When monoclinic Ag$_2$Mn$_3$O$_8$ (silver manganese oxide) in C2/m, monoclinic is calculated with DFT-PBE, the net moment is 0.54 μB/atom.
We ran DFT-r2SCAN on monoclinic strontium lutetium oxide (SrLu$_2$O$_4$) in P2/m, monoclinic and found that its net moment is 0.00 μB/atom.